Computed values

crystal & system & functional & remark & electron mobility at 300 K (normal to the strained plane) [cm²/(V s)] \\
\hline
antifluorite diberyllium carbide & biaxial ε_∥ = +1.6%, (001) plane & PBEsol on HSE06 bands + spin-orbit coupling & doubtful & 960.9 \\